DFT results

tetragonal Ga2SiSe (space group No. 122) by r2SCAN => E_form -0.31 eV per atom
rhombohedral Zn4HgSeTe4 (space group No. 160) by PET-OMAD-S+D3(BJ) (machine-learned potential) => E_form -0.28 eV per atom